| Formula | Symmetry | Theory | Formation energy from the elements [eV per atom] |
|---|---|---|---|
| CaAl2Se4 | #97 | PBEsol | -1.17 |
| Ba2SrCaS4 | Cmmm | vdW-DF-C09 | -2.38 |
| Cs2PdO2 | #36 | r2SCAN | -1.04 |
| BTe | R-3m | rev-vdW-DF2 | 0.18 |
| Y4Se3SCl4 | #42 | MACE-MPA-0+D3(BJ) (machine-learned potential) | -2.23 |
| Cs2LaAgI6 | #164 | PBEsol | -1.47 |
| AlIn3Se4 | #221 | r2SCAN | -0.49 |
| Sr2PtZn | #123 | PET-OMAD-S (machine-learned potential) | -0.42 |
| BaP2B2O7 | #166 | PBEsol | -2.39 |
| RbSrMgIn | #216 | BEEF-vdW | 0.06 |
| Cs2ScAlTe4 | #5 | HSE06 | -1.19 |
| Cu2Ge | #189 | r2SCAN | 0.12 |